Calculated properties

1. cubic perovskite HfSrS$_3$: LAK directional harmonic mean hole mass ⟨1/m$_h$*⟩⁻¹ 0.648 mₑ, arithmetic mean of the Voigt and Reuss shear moduli 42.39 GPa, aggregate Young's modulus Y (VRH) 108.6 GPa, C$_{11}$ 162.2 GPa, C$_{12}$ 42.62 GPa
2. ordered In$_{0.5}$Ga$_{0.5}$P (R3m), (0001)-plane biaxial strain: -2%: DFT-PBE directional harmonic mean hole mass ⟨1/m$_h$*⟩⁻¹ 0.181 mₑ, elastic strain energy 9.076 meV per atom, mean biaxial stress (tension positive) -3.093 GPa